First-principles data

Task: estimate the HSE06 on r²SCAN+rVV10 geometries result for a Pca2_1 ZrO₂ (010) slab in vacuum (8 cation layers) (polarization along c, H₂O adsorbed on both sides, 2 per side per 27 Å² surface cell) (remark: not checked against measurements; sensitive to the arrangement of H; the k-mesh can miss a band edge).
Answer: E_ea relative to the bulk conduction-band edge (mean of both sides) 2.46 eV

Task: estimate the one-shot HSE06 on r²SCAN+rVV10 orbitals and geometries result for a vacuum-separated HfO₂ (001) slab containing 7 cation planes and constructed from the tetragonal structure (space group P42/nmc) (indexed with a = 3.6 Å, b = 3.6 Å, c = 5.2 Å, no adsorbates) (remark: not checked against measurements; the k-mesh can miss a band edge).
Answer: E_ea relative to the bulk conduction-band edge (mean of both sides) 2.70 eV

Task: estimate the HSE06 on r²SCAN+rVV10 geometries result for a vacuum-separated Hf₀.₅Zr₀.₅O₂ (112) slab containing 8 cation planes and constructed from the tetragonal structure (space group P42/nmc) (3 NH-for-O substitution(s) per 37 Å² surface cell on each side, layer-by-layer Hf/Zr ordering, indices of the 3.6 × 3.6 × 5.2 Å bulk cell) (remark: not checked against measurements; sensitive to the arrangement of H; the k-mesh can miss a band edge).
Answer: E_ea relative to the bulk conduction-band edge (mean of both sides) 0.22 eV